Computed values

electron-attachment-induced OH loss from gas-phase HfF2(OH) giving HfF2⁻
functional: B2GP-PLYP-D3(BJ)//ωB97X-D3(BJ)
remark: not checked against measurements
thermodynamic energy threshold E_thr at 0 K: 4.74 eV

the aqueous equilibrium [Ru(H2O)6]³⁺ + C6H15NO3 ⇌ [Ru(C6H15NO3)(H2O)3]³⁺ + 3 H2O, ligand, in any protonation state: triethanolamine
functional: r²SCAN-D4/SMD//B3LYP-D4 with no outer waters
remark: the same calculation in ωB97M-V/SMD missed its lab check; the method's mean absolute error on like measurements is 8.8 log units
log10 of the association constant at 25 °C: 20.9